Calculated properties

## amorphous mixed oxide of indium, gallium and zinc in the atomic proportions 1:4:1, Ga atom (bonded to 4 O; 3.76 Å from the defect) at an O vacancy (charge 0; the missing O was bonded to 2 Ga and 1 Zn; nearest metals Ga at 1.5 Å, Ga at 1.6 Å, Zn at 2.7 Å, Ga at 3.0 Å and Ga at 3.5 Å)
r2SCAN meta-GGA results
remark: not checked against measurements; a learned potential made the glass; with the core hole its sign may differ
initial-state Ga 1s binding energy relative to the average for gallium in the defect-free film: 0.21 eV
initial-state contribution to the Ga 1s binding energy shift, referenced to the same atom with no defect present: 0.04 eV

## tetragonal SrTiO3 in I4/mcm, vanadium (V, which isn't a vacancy) on Ti's site, charge 0, spin 1/2, about C1 symmetry, nucleus: O with 1 V at 1.93 Å, 1 Ti at 1.96 Å and 2 Sr at 2.67 to 2.73 Å, 1.93 Å from the atom with the most spin
DD-PBE0 on HSE06 geometries results
remark: some of the distortion may be the host's own
¹⁷O Fermi contact term: 2.31 MHz
uniaxial hyperfine constant b of the oxygen-17 nucleus (A∥ = a + 2b): -5.08 MHz
¹⁷O quadrupole coupling constant: -2.22 MHz
N↑ − N↓ in the atom's Voronoi cell: 0.024 electrons

## rock-salt MgO, pair made of a titanium dopant on a magnesium site and a sodium dopant on a magnesium site, charge +1, atom: O with 1 Ti at 1.93 Å, 4 Mg at 2.06 to 2.31 Å and 1 Na at 2.24 Å, 1.9 Å from the defect
PBEsol ΔSCF on r2SCAN geometries results
remark: such values missed their lab check
O 1s core-level shift (CLS) referenced to the ideal bulk crystal: 0.74 eV

## gas-phase oxidative addition Rh(EtCp) + CH3OH → RhH(CH3O)(EtCp)
r2SCAN-D4//ωB97X-D3(BJ) results
remark: the same calculation in ωB97M-V missed its lab check on transition metals' reaction enthalpies
reaction enthalpy ΔHr (298 K): -169.7 kJ mol⁻¹

## wurtzite GaN (10-10) slab model (space group P63mc, 6 cation layers, no substrate), 2x1 cell, bare film, Al-doped at 1 Ga sites, cell area 33 Å², dopants in the 2nd cation layer
one-shot HSE06 on r2SCAN+rVV10 orbitals and geometries results
remark: not checked against measurements
solution energy (taking up wurtzite AlN and giving off wurtzite GaN): 0.037 eV per Al

## clean W(110), band of the symmetric C-H stretch of CH2 bonded to C and S (one mode per cell) at the reacting site after the step EtSH → SEt* + H* (EtSH dissociates at a bond to H), cell covering 1.1 square nanometres
r2SCAN+rVV10 results
remark: the product may have lower forms
avg. bond length (stretching bonds): 1.092 Å
bond-parallel Cartesian force constant k∥ between the two bonded atoms: 30.6 eV/Å²

## β-Ga2O3 in C2/m, Ag on Ga's site, charge 0, spin 1, on the Ga site with 6 O at a mean 2.00 Å, about Cs symmetry, nucleus: O with 3 Ga at 1.86 to 2.05 Å and 1 Ag at 2.18 Å, 2.18 Å from the atom with the most spin, mean of 2 alike
r2SCAN on HSE06 geometries results
remark: in a test radical the isotropic part was over 25% off the all-electron value
¹⁷O Fermi contact term: -30.8 MHz
uniaxial hyperfine constant b of the oxygen-17 nucleus (A∥ = a + 2b): -13.4 MHz

## Al2O3/Al0.25Ga0.75N(0001) interface, N atom (bonded to 3 Ga at 1.86 to 1.88 Å; 0.0 Å from the defect's centre; 1.0 Å into the Al0.25Ga0.75N from the interface at the N face (000-1) of Al0.25Ga0.75N) at an N dangling bond (backed by three Ga) (charge -1; 1.0 Å into the Al0.25Ga0.75N from the interface at the N face (000-1) of Al0.25Ga0.75N) in a stack
HSE06 ΔSCF results
remark: atoms' shifts narrowly missed their lab check; one small model of the interface; the glass has partly ordered
N 1s binding energy shift with respect to the same atom without the defect: -2.62 eV

## aminated monoclinic HfO2(001), with 3.8 bridging NH2 and 3.8 bridging OH per nm², C atom (bonded to 2 H, O and C) of intact adsorbed EtOH, coverage 0.95 per nm²
PBEsol ΔSCF on r2SCAN+rVV10 geometries results
remark: its lab check passed, but had no case like this; the surface is metastable, as it has a lower form
binding energy Eb of the carbon 1s level with respect to the vacuum level of the surface without adsorbates (calibrated to one measured line): 291.69 eV

## wurtzite Al0.67Sc0.33N(0001) capacitor with short-circuited Pt(111) electrodes, 8 cation planes thick, ordered alloy with zigzag chains of the rarer cation, fcc Pt strained to fit the film, single domain, with 1/3 F added for each outermost cation at its top interface, at the bottom electrode
LDA on r2SCAN+rVV10 geometries results
remark: the same calculation in r2SCAN+rVV10 missed its lab check; an interface reacted; includes any change in the interface's bonding
ΔΦB for electrons (P away from electrode − P toward electrode): -0.41 eV

## α-cristobalite SiO2(101) slab with single (Q3) silanols at a coverage of 4.9 nm⁻², O atom (in C5H5FeO3; bonded to 2 O) of the adsorbed product of the step O-Fe(C5H5)* + O3 → O-Fe(C5H5O3)* (earlier: FeCp2 binds at O-H and loses Cp as CpH), surface concentration Γ = 0.61 nm⁻²
r2SCAN on r2SCAN+rVV10 geometries results
remark: the product may have lower forms; less sure, as electrons probably drifted into a level that the hole pulls down
Bader atomic charge q(O) in the core-hole final state, hole charge counted: 0.04 e
core-hole-induced increase in the adsorbate's Bader electron count (overestimates CT): 0.12

## Si-doped Ir Σ5 (210)[001] symmetric tilt grain boundary (fcc), Ir substitutional site, 1.2 Å off the boundary plane, 1 solute/0.83 nm²
r2SCAN meta-GGA results
remark: this method missed its lab check
segregation energy ΔE_seg from a bulk Ir substitutional site (negative if bound): -1.28 eV

## H-covered ZrN(100) at a coverage of 7.2 H atoms/nm², starting from the clean surface, reaction H(g) → H(surface), simulation cell with a 0.84 nm² cross-section parallel to the surface
RPBE//r2SCAN+rVV10 results
remark: not checked against measurements; a rebuilt layer, which a real surface needn't reach
cumulative average reaction energy up to this coverage, starting from zero: -2.15 eV

## product complex of the gas-phase abstraction Cu(acac)2 + NH2 → Cu(CH3C(O)CHC(CH2)O)(acac) + NH3, triplet; acac: acetylacetonate
ωB97M-V//ωB97X-D3(BJ) results
remark: not checked against measurements
ΔH(298 K) relative to separated reactants: -85.1 kJ mol⁻¹

## clean InAs(110) surface, surface As atom (bonded to 3 In, and to Hf of the adsorbate; 0.2 Å below the adsorbate-free surface's top heavy atom) beside the adsorbed product of the step Hf(NMe2)4 → Hf(NMe2)3* + NMe2*, surface concentration Γ = 0.64 nm⁻²
r2SCAN on r2SCAN+rVV10 geometries results
remark: the product may have lower forms
ground-state Bader charge of As: -1.00 e
Bader atomic charge q(As) in the core-hole final state, hole charge counted: -0.95 e

## reaction Ru(EtCp)(dmpd)* → Ru(EtCp)* + dmpd* on Ru(10-15) precovered with 5.9 CO per nm², 1.69 nm² cell, dmpd: 2,4-dimethylpentadienyl
RPBE//rev-vdW-DF2 results
remark: the barrier may be too high, as the path starts above the reactants' lowest state; any barrier to entering the layer is left out; only an estimate, as no saddle converged; the top lies below the separated reactants or products
energy of the activated complex relative to the reactant in the gas phase: 0.70 eV

## As vacancy near the interface of pseudomorphic In0.5Ga0.5P on GaAs(001), 7.7 Å from the interface 1 plane, in GaAs, coordinated to 4 Ga
r2SCAN meta-GGA results
remark: one site in one model; the defect moves or rebonds away from this site; not converged with the cell's size; the same calculation in HSE06 missed its lab check
disproportionation energy U_eff for 2 D^q → D^(q+1) + D^(q−1), q = -1: 0.33 eV
disproportionation energy U_eff for 2 D^q → D^(q+1) + D^(q−1), q = -2: -0.24 eV

## gas-phase reaction Ir(hfac)(CO)2 + CH3OH → IrH(CH3O)(hfac)(CO)2, hfac: hexafluoroacetylacetonate
transition-state theory with Eckart tunneling on ωB97M-V//ωB97X-D3(BJ) results
remark: this method missed its lab check on rates; may be far slower at low pressure
log₁₀[k∞(100 °C)/(cm³ molec⁻¹ s⁻¹)]: -35.6
log₁₀[k∞(200 °C)/(cm³ molec⁻¹ s⁻¹)]: -31.2
log₁₀[k∞(300 °C)/(cm³ molec⁻¹ s⁻¹)]: -28.3
log₁₀[k∞(400 °C)/(cm³ molec⁻¹ s⁻¹)]: -26.2

## argutite (GeO2), vacancy-mediated niobium diffusion on the germanium sublattice, path: the lowest for long-range travel along one line, charge -3
DFT (PBEsol) results
remark: not checked against measurements
activation barrier for hopping: 3.91 eV

## Nb at the Rh/TiN coincidence phase boundary with (111) planes facing each other and Ti-terminated TiN, interfacial solute density of one atom per 1.00 nm², 16:13 surface cells in coincidence at 13.9°, TiN side strained by -0.4% and -0.4%
DFT (PBEsol) results
remark: the same calculation in r2SCAN missed its lab check; an idealized interface, with no sites tried inside the TiN; the conductor would break within itself first
change in Griffith work of interfacial separation per solute atom (Rice-Wang, negative if embrittling), solute on the rhodium fracture surface: -0.40 eV

## wurtzite GaN in P63mc, No. 186, pair made of a magnesium dopant on a gallium site and a calcium dopant on a gallium site, charge -1, spin 1/2, about Cs symmetry, nucleus: Ga with 4 N at 1.93 to 1.95 Å, 4.65 Å from the atom with the most spin, mean of 2 alike
r2SCAN on HSE06 geometries results
remark: the isotropic part lacks core polarization; in a test radical the isotropic part was over 25% off the all-electron value
isotropic hyperfine parameter a(⁶⁹Ga): -3.11 MHz
anisotropic part (A∥ − a_iso)/2 of the ⁶⁹Ga hyperfine interaction: 2.79 MHz

## tetragonal (P42/nmc) Hf0.5Zr0.5O2 co-doped with 3.12 at.% Y and 3.12 at.% P (cation basis), σ = 0, single SQS configuration, Hf15Zr15YPO64
r2SCAN meta-GGA results
remark: the same calculation in r2SCAN+rVV10 missed its lab check
relative energy with respect to the ferroelectric Pca2_1 phase: -21.2 meV per formula unit

## interstitial H near the interface of ZrO2/SiO2 on Si(001), 1.4 Å into the amorphous SiO2 from interface 2, the first interface of SiO2 with ZrO2, bonded to 1 O at charge +1, bonded to 3 Zr at charge -1, Fermi level at the VBM of Si, against H2 molecules
HSE06 hybrid DFT results
remark: one site in one model; its depth differs with its charge; not checked against measurements
E^f (q = -1): 1.59 eV

## Ti5Si3 in P63/mcm, No. 193, vacancy-assisted indium migration, substituting for Ti, as a complex with a vacant Ti site
RPBE on r2SCAN geometries results
remark: not checked against measurements
impurity–vacancy binding energy (positive if attractive): 0.28 eV

## Al(N(CH3)2)F2* on Al-terminated Ni2Al3(10-11)
RPBE//rev-vdW-DF2 results
remark: the same calculation in rev-vdW-DF2 missed its lab check on binding energies
G_ads (harmonic), 10 Pa, 200 °C: -0.51 eV
G_ads (harmonic), 10 Pa, 300 °C: -0.23 eV
G_ads (harmonic), 10 Pa, 400 °C: 0.06 eV

## amorphous In-Ga oxide (In:Ga = 3:1), O atom (bonded to 2 In and 1 Ga; 3.49 Å from the defect) at interstitial H (charge -1; as a hydroxyl; nearest metals In at 2.3 Å, In at 2.4 Å, In at 2.7 Å, In at 2.9 Å and In at 2.9 Å)
LAK on r2SCAN geometries results
remark: such values missed their lab check; a learned potential made the glass; metals trap two of the electrons, and in HSE06 such forms are almost never as stable as charge +1
¹⁷O quadrupolar coupling constant C_Q: 5.35 MHz

## hydroxylated α-Al2O3(0001), with 15.3 bridging OH per nm², band of the antisymmetric Si-C stretch of CH3 bonded to Si (mixed with the Al-O stretch of OH bonded to two Al; rock of CH3 bonded to Si; 2 modes per cell) at the reacting site after the step O-H* + SiMe3(NMe2) → O-SiMe3* + HNMe2, 1.4 nm² cell
DFT (PBEsol) results
remark: the product may have lower forms
avg. bond length (stretching bonds): 1.882 Å

## monoclinic (P21/c) Hf0.25Zr0.75O2 with Sr on 6.25% of the cation sites and compensating vacancies on 3.12% of the O sites, stress-free, one quasi-random Zr23Hf7Sr2O62 cell
HSE06 hybrid DFT results
remark: not checked against measurements
mean electronic dielectric constant: 4.35

## (111) surface of CoSi2, terminated by a Si-Co-Si trilayer and initially bare, after adsorbing 16.4 N per square nanometre, simulation cell with a 1.10 nm² cross-section parallel to the surface
r2SCAN+rVV10 results
remark: a rebuilt layer, which a real surface needn't reach; from a provisional projection; r2SCAN+rVV10's magnetism here may be an artefact
mean ICOHP in the unmodified structure for the back bonds to Co that remain intact when surface Si binds 3 added N and is lifted: -1.74 eV
ICOHP on the modified surface averaged over the intact backbonds to Co neighbors of a raised surface Si bearing 3 added N: -2.57 eV

## gas-phase dissociative electron attachment e⁻ + MoCl2(NCMe)2 → MoCl(NCMe)2 + Cl⁻, NCMe: acetonitrile
B2GP-PLYP-D3(BJ)//ωB97X-D3(BJ) results
remark: not checked against measurements
0 K thermochemical threshold energy: -0.69 eV

## Nb4N3 in I4/mmm, Cr migration by the interstitial mechanism
optB86b-vdW on r2SCAN geometries results
remark: not checked against measurements
migration barrier in all three dimensions: 2.56 eV
highest saddle-point energy along the Cr diffusion path relative to bulk Cr: 7.39 eV

## Ga/Cl/Si(100)-(2×1) (single Ga adatom, one Cl per dimer atom)
r2SCAN+rVV10 results
remark: this method missed its lab check on metal adatoms; may depend on the cell and k-mesh
adatom adsorption energy E_ads (gas-phase atom as zero, negative if bound): -1.669 eV